BiGaSeO₆ in P312 by DFT-PBEsol → bulk elastic modulus 152 GPa
HfAgCu intermetallic in I4mm by DFT-PBEsol → bulk elastic modulus 144 GPa
Ta₅WLi₄ intermetallic in Cmmm by DFT-PBEsol → bulk elastic modulus 72 GPa
ScTiAl6 in Fm-3m by DFT (r2SCAN) → bulk elastic modulus 105 GPa
HfSnS₄ (hafnium tin sulfide) in I4̄ by DFT-PBEsol → bulk elastic modulus 11 GPa
Ba₂Ca₂O₂SeTe in P3m1 by SevenNet-0 (machine-learned potential) → bulk elastic modulus 42 GPa
Te₃SeO₈ in C2 by DFT-PBEsol → bulk elastic modulus 38 GPa
Ag₂HgSiS₄ in Pmn2₁ by MACE-MPA-0 (machine-learned potential) → bulk elastic modulus 50 GPa
HfWB₂ (hafnium tungsten boride) in Amm2 by DFT-PBEsol → bulk elastic modulus 276 GPa
ScNbO₄ (scandium niobium oxide) in C2/c by DFT-PBEsol → bulk elastic modulus 163 GPa
MgCd₃S₂Se₂ in R3m by DFT-PBEsol → bulk elastic modulus 55 GPa
KBaSc₂O₆ (potassium barium scandium oxide) in P4/mmm by MACE-MPA-0 (machine-learned potential) → bulk elastic modulus 104 GPa